Simulation summary

Compound  System  Functional  Remark  Result
SiN:H (amorphous, H content 20 at.%, model Si44N62H26)  reaction Si-N + NH3 → Si-NH2 + H-N of one molecule with one Si-N bond, single typical site: bond length 1.71 Å, Si under attack with 4 N neighbors, departing N with 3 Si neighbors and angles to the bond of 111° and 131°  transition-state theory on r²SCAN+rVV10  not checked against measurements; the glass is a bond-switching model; may be several orders of magnitude too high; the attacked bond doesn't fully break; no tunnelling or back reaction  common logarithm of the rate constant in s⁻¹ at T = 25 °C, given a molecule neighboring the bond -25.1; log₁₀ of the pseudo-first-order rate constant per bond in s⁻¹, in equilibrium with gas at 1 bar and 25 °C -52.2
outward diffusion of C at the Si-terminated tetragonal WSi2(112) surface  1.2 C atoms/nm², from its most stable site up to 2.15 Å deep to that on the surface  RPBE + harmonic transition-state theory on rescaled rev-vdW-DF2 geometries and vibrations  not checked against measurements; a lower route may have been missed  log₁₀ k (T = 200 °C, k in s⁻¹) 9.2; log₁₀ k (T = 300 °C, k in s⁻¹) 9.9; log₁₀ k (T = 400 °C, k in s⁻¹) 10.4
gas-phase reaction Ir(MeCp)(cod) → IrH(cod) + cyclo[C(CH2)CHCHCHCH]  cod: 1,5-cyclooctadiene  transition-state theory on ωB97M-V//PBE0-D3(BJ) with Lindemann falloff  this method missed its lab check on main-group rates; the saddle lies below the separated products  log10(k/s⁻¹) at 300 °C and 100 Pa N2 -17.4
a-SiC:H with 42 at.% H (modeled as Si40C44H60)  reaction Si-H + HCl → Si-Cl + H2 of one molecule with one Si-H bond, at one 1.49 Å Si–H bond selected for a low transition-state energy, attacked Si coordinated by 1 H and 3 C, leaving H by 1 Si  transition-state theory on r²SCAN+rVV10  not checked against measurements; the glass is a bond-switching model; may be several orders of magnitude too high; no tunnelling or back reaction  common logarithm of the rate constant in s⁻¹ at T = 25 °C, given a molecule neighboring the bond -1.5; log₁₀ of the pseudo-first-order rate constant per bond in s⁻¹, in equilibrium with gas at 1 bar and 25 °C -6.3
inward diffusion of O at the Al-terminated γ-TiAl(110) surface  indices of the four-atom cell, the most weakly bound atom of an adsorbed layer of 4.4 O atoms/nm² (3 per cell), with the others left on the surface, from its most stable site on the surface to that up to 2.15 Å deep  RPBE + harmonic transition-state theory on rescaled rev-vdW-DF2 geometries and vibrations  not checked against measurements; the shallow and deep sites lie at nearly one depth  log₁₀ k (T = 200 °C, k in s⁻¹) -3.7; log₁₀ k (T = 300 °C, k in s⁻¹) -0.8; log₁₀ k (T = 400 °C, k in s⁻¹) 1.2
gas-phase reaction Pt(MeCp)(CH3)3 → Pt(MeCp)(CH3) + C2H6  -  transition-state theory on ωB97M(2)//PBE0-D3(BJ) with Lindemann falloff  the same calculation in ωB97M-V missed its lab check on main-group rates  log10(k/s⁻¹) at 300 °C and 100 Pa N2 -5.4
the gas-phase reaction Al(C2H5)2(MeCp) → AlH(C2H5)(MeCp) + C2H4  -  transition-state theory on ωB97M-V//PBE0-D3(BJ) with Lindemann falloff  this method missed its lab check on main-group rates  log10(k/s⁻¹) at 300 °C and 100 Pa N2 -2.2
amorphous carbon hydrogenated to 36 at.% H (model composition C96H54)  reaction C=C + H2O → C(OH)-CH of one molecule with one C=C bond, at one 1.37 Å bond picked for a low product, with the attacked C bonded to 1 H and 2 C, and the double bond's other C to 3 C at angles of 108° and 127° to the bond  transition-state theory on r²SCAN+rVV10  not checked against measurements; the glass is a bond-switching model; may be several orders of magnitude too high; no tunnelling or back reaction  common logarithm of the rate constant in s⁻¹ at T = 25 °C, given a molecule neighboring the bond -34.9; log₁₀ of the pseudo-first-order rate constant per bond in s⁻¹, in equilibrium with gas at 1 bar and 25 °C -35.0
gas-phase reaction Al(CH3)2Cp → Al(CH2)Cp + CH4  -  transition-state theory on ωB97M-V//PBE0-D3(BJ) with Lindemann falloff  this method missed its lab check on main-group rates  log10(k/s⁻¹) at 300 °C and 100 Pa N2 -15.7
gas-phase reaction SiH2F2 → SiHF + HF  -  transition-state theory on CCSD(T)//PBE0-D3(BJ) with Lindemann falloff  the same calculation in ωB97M-V missed its lab check on main-group rates  log10(k/s⁻¹) at 300 °C and 100 Pa N2 -21.0
gas-phase reaction Nb(N(CH3)2)5 → NbH(N(CH3)2)4 + CH3NCH2  -  transition-state theory on ωB97M(2)//PBE0-D3(BJ) with Lindemann falloff  the same calculation in ωB97M-V missed its lab check on main-group rates; the saddle lies below the separated products  log10(k/s⁻¹) at 300 °C and 100 Pa N2 -0.4
hydrogenated amorphous silicon carbonitride (SiCN:H) with 39% H (modelled as Si36N22C28H54)  reaction Si-CH3 + H2S → Si-SH + CH4 of one molecule with one Si-CH3 bond, at one 1.88 Å bond picked for a low transition state, with the attacked Si bonded to 1 N and 3 C, and the leaving C to 3 H and 1 Si at angles of 106°, 112° and 116° to the bond  transition-state theory on r²SCAN+rVV10  not checked against measurements; the glass is a bond-switching model; may be several orders of magnitude too high; no tunnelling or back reaction  common logarithm of the rate constant in s⁻¹ at T = 25 °C, given a molecule neighboring the bond -21.1; log₁₀ of the pseudo-first-order rate constant per bond in s⁻¹, in equilibrium with gas at 1 bar and 25 °C -21.8
amorphous Nb2O5  reaction Nb-O + H2O → Nb-OH + H-O of one molecule with one Nb-O bond, at one 1.86 Å bond picked for a low transition state and for a low product, with the attacked Nb bonded to 5 O, and the leaving O to 2 Nb at an angle of 110° to the bond  transition-state theory on r²SCAN+rVV10  not checked against measurements; a learned potential made the glass; other bonds change too; may be several orders of magnitude too high; the search is unsure in glasses with a metal; the attacked bond doesn't fully break; no tunnelling or back reaction  common logarithm of the rate constant in s⁻¹ at T = 25 °C, given a molecule neighboring the bond 2.3
gas-phase reaction Si3H8 → SiH3SiSiH3 + H2  -  transition-state theory on r²SCAN-D4//PBE0-D3(BJ) with Lindemann falloff  the same calculation in ωB97M-V missed its lab check on main-group rates; the saddle lies below the separated products  log10(k/s⁻¹) at 300 °C and 100 Pa N2 -4.4
gas-phase reaction CH3NHCH2CH2N(CH3)CH3 → CH3N(CH3)CH2CH2NCH2 + H2  -  transition-state theory on CCSD(T)//PBE0-D3(BJ) with Lindemann falloff  the same calculation in ωB97M-V missed its lab check on main-group rates  log10(k/s⁻¹) at 300 °C and 100 Pa N2 -14.3
gas-phase reaction Al(CH3CH(CH2)CH3)F2 → Al(CH3)F2 + CH3CHCH2  -  transition-state theory on CCSD(T)//PBE0-D3(BJ) with Lindemann falloff  the same calculation in ωB97M-V missed its lab check on main-group rates  log10(k/s⁻¹) at 300 °C and 100 Pa N2 -1.6
inward carbon diffusion at NbSi2(10-12) (Si-terminated)  C coverage 1.0 atoms/nm², from the most stable surface site to the most stable subsurface site up to 2.15 Å deep  BEEF-vdW + harmonic transition-state theory on rescaled rev-vdW-DF2 geometries and vibrations  not checked against measurements  log₁₀ k (T = 200 °C, k in s⁻¹) 0.3; log₁₀ k (T = 300 °C, k in s⁻¹) 2.5; log₁₀ k (T = 400 °C, k in s⁻¹) 4.1
amorphous hydrogenated silicon-rich nitride (SiN:H) with 13 atomic percent hydrogen (simulation cell Si52N56H16)  reaction Si-N + NH3 → Si-NH2 + H-N of one molecule with one Si-N bond, attack at Si bearing 1 H and 3 N, one 1.71 Å bond chosen as representative, leaving N attached to 3 Si with its other bonds 115° and 118° from it  transition-state theory on r²SCAN+rVV10  not checked against measurements; the glass is a bond-switching model; other bonds change too; may be several orders of magnitude too high; includes the molecule's move from another atom, where it may react more easily; the attacked bond doesn't fully break; no tunnelling or back reaction  common logarithm of the rate constant in s⁻¹ at T = 25 °C, given a molecule neighboring the bond -25.3
the gas-phase reaction CH3CHNH → CH3CN + H2  -  transition-state theory on PBE0-D3(BJ) with Lindemann falloff  the same calculation in ωB97M-V missed its lab check on main-group rates  log10(k/s⁻¹) at 300 °C and 100 Pa N2 -21.1
non-crystalline Hf2Si2O5N2  reaction Si-N + H2O → Si-OH + H-N of one molecule with one Si-N bond, attack at Si bearing 2 O and 2 N, one 1.7 Å bond chosen as representative, leaving N attached to 3 Si with its other bonds 122° and 123° from it  transition-state theory on r²SCAN+rVV10  not checked against measurements; a learned potential made the glass; other bonds change too; the search is unsure in glasses with a metal; the highest of 2 saddles; includes the molecule's move from another atom, where it may react more easily; rough, as the saddle's unstable mode wasn't resolved; the attacked bond doesn't fully break; a higher saddle may lie on the way; no tunnelling or back reaction  common logarithm of the rate constant in s⁻¹ at T = 400 °C, given a molecule neighboring the bond -7.8; common logarithm of the rate constant in s⁻¹ at T = 900 °C, given a molecule neighboring the bond 1.0
diffusion of subsurface H toward the Al-terminated RuAl(100) surface  initial state: most stable subsurface site down to 2.15 Å, final state: most stable surface site, 1.4 H atoms nm⁻², tunneling excluded  BEEF-vdW + harmonic transition-state theory on rescaled rev-vdW-DF2 geometries and vibrations  not checked against measurements; has an imaginary mode, so a lower structure may lie near  log₁₀ k (T = 200 °C, k in s⁻¹) 4.9; log₁₀ k (T = 300 °C, k in s⁻¹) 6.0; log₁₀ k (T = 400 °C, k in s⁻¹) 6.7
out-diffusion of nitrogen at the (0001) face of ruthenium  1.7 N/nm², subsurface (≤ 2.15 Å deep) → surface, most stable site of each  RPBE + harmonic transition-state theory on rescaled rev-vdW-DF2 geometries and vibrations  -  log₁₀ k (T = 200 °C, k in s⁻¹) 7.8; log₁₀ k (T = 300 °C, k in s⁻¹) 8.7; log₁₀ k (T = 400 °C, k in s⁻¹) 9.4
gas-phase reaction HCOOH → H2O + CO  -  transition-state theory on CCSD(T)//PBE0-D3(BJ) with Lindemann falloff  the same calculation in ωB97M-V missed its lab check on main-group rates  log10(k/s⁻¹) at 300 °C and 100 Pa N2 -13.1
amorphous SiO_x network with stoichiometry x = 1.5 (represented by Si44O66)  reaction Si-O + HF → Si-F + H-O of one molecule with one Si-O bond, single typical bond, r = 1.63 Å, nearest neighbors 3 O + 1 Si for the attacked Si and 2 Si for the leaving O, θ(Si–O–Si) = 137°  transition-state theory on r²SCAN+rVV10  not checked against measurements; the glass is a bond-switching model; may be several orders of magnitude too high; no tunnelling or back reaction  common logarithm of the rate constant in s⁻¹ at T = 25 °C, given a molecule neighboring the bond -13.1; log₁₀ of the pseudo-first-order rate constant per bond in s⁻¹, in equilibrium with gas at 1 bar and 25 °C -13.1